DFT results

[r2SCANh] Pb15TaTe24 (P1): V/N = 36 Å3/atom